First-principles data

A N–N defect pair (N_i–N_i) in w-AlN (charge +1, spin 1/2, about C1 symmetry, nucleus: N with 2 N at 1.34 to 1.40 Å and 2 Al at 1.81 to 2.28 Å, part of the defect and with the most spin) was studied in r2SCAN on HSE06 geometries, where its quadrupole coupling eQVzz/h of ¹⁴N equals 4.27 MHz and its net spin on the atom (in its Voronoi cell) equals 0.418 electrons.
Within HSE06 hybrid DFT, a Pd substitutional on Si in β-Si3N4 (charge 0, spin 1, about C1 symmetry, nucleus: N with 2 Si at 1.69 Å and 1 Pd at 1.95 Å, 1.95 Å from the atom with the most spin) (remark: the ground state is unsure; the sign means little, as η is near 1) is found to have a quadrupole coupling eQVzz/h of ¹⁴N of -2.15 MHz and a field-gradient asymmetry η of 0.97.